Simulation summary

C₂₀H₁₇NO₈S₂ [P1, no. 1]
functional: r²SCAN+rVV10
electron density of states mass: 15 m_e
effective density of conduction states at 300 K: 1.5e+21 per cm³
distance to the next conduction band: 1.26 eV
hole mass: 6.7 m_e
hole density of states mass: 7.6 m_e
effective density of valence states at 300 K: 5.3e+20 per cm³

K1 Rb1 S4 W1 [P2₁/m, no. 11]
functional: r²SCAN+rVV10
electron density of states mass: 3.9 m_e
effective density of conduction states at 300 K: 2e+20 per cm³
distance to the next conduction band: 0.05 eV
hole mass: 1.3 m_e
hole density of states mass: 2.7 m_e
effective density of valence states at 300 K: 1.1e+20 per cm³

CsRb2HgF6 [P21/c]
functional: DFT-r2SCAN
electron density of states mass: 24 m_e
effective density of conduction states at 300 K: 2.9e+21 per cm³
distance to the next conduction band of its spin: 0.00 eV
hole mass: 31 m_e
hole density of states mass: 12 m_e
effective density of valence states at 300 K: 1.1e+21 per cm³

AgGaTeSe [Cc]
functional: r²SCAN+rVV10
electron density of states mass: 0.093 m_e
effective density of conduction states at 300 K: 7.1e+17 per cm³
distance to the next conduction band: 1.48 eV
hole mass: 0.39 m_e
hole density of states mass: 0.45 m_e
effective density of valence states at 300 K: 7.5e+18 per cm³